{"formula": "LuHf2In5", "sg": "No. 65", "xc": "OFR2", "density of states within about 0.4 eV of the Fermi level [states/eV per atom]": 0.604}
{"formula": "MgPdAuZn", "sg": "F-43m", "case": "(110) surface, 13.3 Å film", "xc": "PET-OMat-S (machine-learned potential)", "surface energy [J/m2]": 0.86}
{"formula": "Zr4CuAs", "sg": "No. 124", "case": "(101)-oriented surface, 4.1 Å thick layer", "xc": "HSE12", "remark": "doubtful: it includes the strain energy of another functional's geometry", "surface energy [J/m2]": 1.67}
{"formula": "Rb2PdO2", "sg": "No. 36", "xc": "GGA-PBEsol", "electron effective mass [m_e]": 1.98}
{"formula": "LaAlGe2", "sg": "No. 63", "case": "(001)-oriented surface, 4.7 Å thick layer", "xc": "BEEF-vdW", "work function [eV]": 4.15}
{"formula": "SrAl2Te4", "sg": "P4/nbm", "xc": "LDA", "hole mass (harmonic mean over directions) [m_e]": 0.524}
{"formula": "Cd3Zn3S4Se2", "sg": "No. 5", "case": "(100)-oriented surface, 6.0 Å thick layer", "xc": "r2SCAN+SOC", "ionization potential [eV]": 6.10}
{"formula": "orthorhombic Cr2B", "case": "(010)-oriented surface, 5.5 Å thick layer", "xc": "r²SCAN", "surface energy [J/m2]": 3.75}
{"formula": "SnGeBi2Te5", "sg": "No. 160", "case": "In substituting for Sn (In_Sn), sublattice concentration 1/4", "xc": "r2SCAN+rVV10", "lattice constant a [Å]": 4.310, "lattice constant c [Å]": 54.80, "mean distance from the doped site to its 3 nearest neighbours [Å]": 2.985, "change in volume per atom [%]": -0.910}
{"formula": "Mo2VSe2Te4", "sg": "P3m1", "case": "Sb substituting for Se (site 1 of 2), 1 in 8", "xc": "r²SCAN", "remark": "doubtful: it includes the strain energy of another functional's geometry", "substitution energy [eV]": 1.59}
{"formula": "Sr5PbTe6", "sg": "P-31m", "xc": "HSE", "calculated band gap [eV]": 2.77}
{"formula": "MgLa2GeO6", "sg": "R-3", "case": "C substituting for O, 16.7% C", "xc": "LAK", "net spin moment of the cell [μB]": 2, "largest spin moment on one atom [μB]": 0.800}
{"formula": "NbMo3S3Se5", "sg": "No. 8", "case": "neutral vacancy on the Se sublattice (V_Se) (site 5 of 5), vs. pure elements, 24 atoms/cell", "xc": "r2SCAN+rVV10", "formation energy [eV]": 3.17}
{"formula": "Co3Ag2Cu3", "sg": "No. 8", "case": "neutral Co-on-Ag antisite (Co_Ag) (site 2 of 2), 24 atoms/cell", "xc": "HSE12", "remark": "doubtful: the cells may be in different spin or electronic states, so their differences needn't come from the stated change", "spin polarisation near the Fermi level [%]": -16.37, "net spin moment of the cell [μB]": 20.03, "largest spin moment on one atom [μB]": 2.242}
{"formula": "Sr2MnRh4Sb3", "sg": "No. 115", "case": "Bi substituting for Sb (Bi_Sb) (4-fold site), x_Bi = 16.7%", "xc": "GGA-PBEsol", "remark": "not the ground state", "density of states within about 0.4 eV of the Fermi level [states/eV per atom]": 0.660, "spin polarisation near the Fermi level [%]": -5.04, "net spin moment of the cell [μB]": 7.96, "largest spin moment on one atom [μB]": 3.824}
{"formula": "V3FeGaSe8", "sg": "No. 160", "case": "neutral vacancy on the Se sublattice (v_Se) (next to 3 V), vs. pure elements, 26 atoms/cell", "xc": "r²SCAN", "formation energy [eV]": 1.94}